Simulation summary

Sc3AlAs4S16 in No. 82 / DFT (LDA) (remark: doubtful: the cell and its end members may not have kept one structure) / energy of mixing ΔE_mix (reference states: ScAsS4 and AlAsS4, both in space group I-4): 13.56 meV atom⁻¹
NbAu2Zn3(101) surface in No. 123, 11.1 Å film / DFT-HSE06 (remark: doubtful: it includes the strain energy of another functional's geometry) / γ_surf: 1.30 J m⁻²